Computed values

At the HISS level, KNa₂CrO₄ (space group I-42m) shows a largest spin moment on one atom of 0.853 μB.

At the r2SCAN meta-GGA level, the (10-10) surface of Pt5Ni (space group P-62m) (8.1 Å film) (remark: doubtful) shows a work function of 5.15 eV.